Calculated properties

Li on Sr's site in Sr2RhTaO6 (I4/m) (in the growth that favours it most) was studied in r2SCAN with HSE06 band edges (remark: further charges may be stable), where its E_f(q = -1, E_F = E_VBM) equals 2.19 eV.
Li_Ca in Ca₃B₂N₄ (Pnnm) (4g (0.25, 0.24, 0)) was studied in r2SCAN with HSE06 band edges (remark: further charges may be stable), where its zero-phonon line energy E_ZPL for capture of an electron by the defect with charge 0 equals 3.08 eV, its lattice relaxation energy for electron capture by the 0 charge state equals 0.62 eV, its average phonon energy ⟨ħω⟩ for electron trapping at a defect of charge 0 equals 64 meV, its Huang–Rhys factor (lower bound) for electron capture in the 0 charge state equals 9.6, its classical electron capture barrier ΔE_b (initial charge 0) equals 2.44 eV and its PL band maximum ħω_max for radiative capture of a CBM electron in charge state 0 equals 2.46 eV.